{"formula": "CuCoNiIr", "sg": "P3m1", "xc": "r²SCAN", "DOS within ~0.2 eV of EF [states/eV per atom]": 0.755, "⟨vF⟩ [10⁵ m/s]": 3.947, "spin polarization near EF [%]": -51.51, "largest atomic spin magnetic moment [Bohr magnetons]": 2.048}
{"formula": "Zr6C2N", "sg": "P-31m", "xc": "HSE06", "DOS within ~0.2 eV of EF [states/eV per atom]": 0.674}
{"formula": "GaZr6N", "sg": "R-3", "case": "in the unit cell of Ti6GaN", "xc": "PBEsol", "DOS within ~0.2 eV of EF [states/eV per atom]": 0.780}
{"formula": "Sn3Ca", "sg": "Pm-3m", "xc": "MS2", "remark": "doubtful", "DOS within ~0.2 eV of EF [states/eV per atom]": 0.376, "⟨vF⟩ [10⁵ m/s]": 5.288}